Calculated properties

monoclinic ZrO2 (P21/c), Co on Zr's site, charge -1, spin 2, about C1 symmetry by r2SCAN on HSE06 geometries -> total spin population on the Co atoms 3.07 electrons, total spin population on the O atoms 0.90 electrons, total spin population on the Zr atoms 0.03 electrons
hexagonal La2O3 (P-3m1), Co on La's site, charge -2, spin 1, about C1 symmetry by PBEsol on HSE06 geometries -> total spin population on the Co atoms 1.89 electrons, total spin population on the La atoms -0.04 electrons, total spin population on the O atoms 0.15 electrons